First-principles data

DD-RSH-CAM run on HfZrO4 (P-1), Sb on Hf's site, an ordered alloy finished: closest antimony–oxygen distance, charge state +1 = 1.95 Å, off-center displacement of Sb (charge state +1) = 0.18 Å, closest antimony–oxygen distance, charge state -1 = 2.01 Å, off-center displacement of Sb (charge state -1) = 0.22 Å
DD-RSH-CAM run on t-zirconia, Sb_Zr center finished: closest antimony–oxygen distance, charge state +1 = 1.92 Å, off-center displacement of Sb (charge state +1) = 0.29 Å, closest antimony–oxygen distance, charge state -1 = 2.21 Å, off-center displacement of Sb (charge state -1) = 0.03 Å
DD-RSH-CAM run on ZnInGaO4 (R3m), Sb on Ga's site finished: closest antimony–oxygen distance, charge state +2 = 1.90 Å, off-center displacement of Sb (charge state +2) = 0.01 Å, closest antimony–oxygen distance, charge state 0 = 2.08 Å, off-center displacement of Sb (charge state 0) = 0.05 Å
DD-RSH-CAM run on cubic yttrium oxide (Ia-3), Sb_Y center, site 8a, first coordination shell 6 × O, average site–O distance 2.28 Å finished: closest antimony–oxygen distance, charge state +2 = 2.00 Å, off-center displacement of Sb (charge state +2) = 0.00 Å, closest antimony–oxygen distance, charge state 0 = 2.05 Å, off-center displacement of Sb (charge state 0) = 0.03 Å, closest antimony–oxygen distance, charge state -2 = 2.23 Å, off-center displacement of Sb (charge state -2) = 0.86 Å
DD-RSH-CAM run on anatase titanium dioxide, Sb_Ti center finished: closest antimony–oxygen distance, charge state +1 = 1.96 Å, off-center displacement of Sb (charge state +1) = 0.00 Å, closest antimony–oxygen distance, charge state -1 = 2.11 Å, off-center displacement of Sb (charge state -1) = 0.00 Å
DFT-r2SCAN run on sinoite (disilicon dinitride oxide), Sb_Si center finished: closest antimony–oxygen distance, charge state +1 = 1.86 Å, off-center displacement of Sb (charge state +1) = 0.10 Å, closest antimony–nitrogen distance, charge state 0 = 1.99 Å, off-center displacement of Sb (charge state 0) = 0.40 Å, closest antimony–nitrogen distance, charge state -1 = 2.05 Å, off-center displacement of Sb (charge state -1) = 0.58 Å
DFT-r2SCAN run on wurtzite BeO (P63mc), Sb on Be's site finished: closest antimony–oxygen distance, charge state 0 = 2.07 Å, off-center displacement of Sb (charge state 0) = 0.20 Å, closest antimony–oxygen distance, charge state -1 = 2.09 Å, off-center displacement of Sb (charge state -1) = 0.29 Å, closest antimony–oxygen distance, charge state -2 = 2.10 Å, off-center displacement of Sb (charge state -2) = 0.32 Å
DD-RSH-CAM run on bixbyite In2O3 (Ia-3), Sb on In's site, on the 8a site with 6 O neighbours at a mean 2.18 Å finished: closest antimony–oxygen distance, charge state +2 = 1.99 Å, off-center displacement of Sb (charge state +2) = 0.01 Å